DFT results

| Crystal | System | Method | Remark | Transition level above valence band of ZnO (+1/0) [eV] |
|---|---|---|---|---|
| an O vacancy with added N near the interface of amorphous Al2O3 on ZnO(11-20) | 0.5 Å into the ZnO from interface 1 | DFT-r2SCAN | one site in one model; one charge is only metastable; the same calculation in HSE06 missed its lab check | -0.21 |